r2SCAN run on YCo4Si2 (P42/mnm) finished: Fermi-level density of states = 0.68 per eV per atom